1. TiTaAu (space group P4/nmm, #129): PBEsol (remark: without LO-TO splitting) highest zone-center phonon frequency 252 cm⁻¹
2. L10 MnNi (space group P4/mmm): r²SCAN (remark: without LO-TO splitting) highest zone-center phonon frequency 263 cm⁻¹
3. Ca6ZrSe8 (space group Fm-3m, #225), +2.4% biaxial strain in the (111) plane: PBEsol (remark: without LO-TO splitting) highest zone-center phonon frequency 253 cm⁻¹
4. PtAg4Sn (space group C2/m, #12): r²SCAN (remark: without LO-TO splitting) highest zone-center phonon frequency 176 cm⁻¹
5. Zr4C5 (space group I4/m), on the lattice of Ti4C5: PBEsol (remark: without LO-TO splitting) highest zone-center phonon frequency 749 cm⁻¹
6. Mg4Al (space group I4/m, #87): PBEsol (remark: without LO-TO splitting) highest zone-center phonon frequency 254 cm⁻¹
7. CaAl2O4 (space group P21/m, #11), -1.2% uniaxial strain along [100]: PBEsol (remark: without LO-TO splitting) highest zone-center phonon frequency 729 cm⁻¹
8. V3As (space group Pm-3n), on the lattice of V3P: PBEsol (remark: without LO-TO splitting) highest zone-center phonon frequency 356 cm⁻¹
9. SnGeSi6 (space group Pmm2): vdW-DF2 (remark: without LO-TO splitting) highest zone-center phonon frequency 447 cm⁻¹
10. Cs5AgCl4 (space group I4/mmm, #139), -1.6% uniaxial strain along [001]: PET-MAD-S 1.6 (machine-learned potential) (remark: without LO-TO splitting) highest zone-center phonon frequency 150 cm⁻¹
11. Ca3PF3 (space group P21/m): r²SCAN (remark: without LO-TO splitting) highest zone-center phonon frequency 485 cm⁻¹
12. MgSn5 (space group P-62m, #189): SevenNet-0 (machine-learned potential) (remark: without LO-TO splitting) highest zone-center phonon frequency 111 cm⁻¹
13. CaCu4P2 (space group R-3m, #166), +1% biaxial strain in the (0001) plane: PET-OMAD-S (machine-learned potential) (remark: without LO-TO splitting) highest zone-center phonon frequency 297 cm⁻¹
14. In3AlN3Sb (space group Pmm2, #25): PET-OMat-S (machine-learned potential) (remark: without LO-TO splitting) highest zone-center phonon frequency 569 cm⁻¹
15. HfTi2AlB (space group P4/mmm, #123): HSEsol (remark: without LO-TO splitting) highest zone-center phonon frequency 731 cm⁻¹
16. La6Cd3In (space group Pmm2, #25): PBEsol (remark: without LO-TO splitting) highest zone-center phonon frequency 140 cm⁻¹